Ti₆Co₇Ga₁₆ in No. 225
functional: PBE
volume: 14.2 Å³/atom

antifluorite beryllium carbide, +3% uniaxial strain along [110], other dimensions held
functional: GW (G0W0 from PBE)
calculated band gap: 1.67 eV

TlCrMo₂O₈ in No. 164
functional: PBE+U
energy of formation: -2.04 eV/atom

antifluorite Li2Te in Fm-3m
functional: PBE
lowest optical phonon at the zone centre (negative if imaginary): 244.4 cm⁻¹
mean electronic relative permittivity: 5.023
long-wavelength refractive index (mean over directions): 2.241
birefringence (extraordinary less ordinary index): 0.000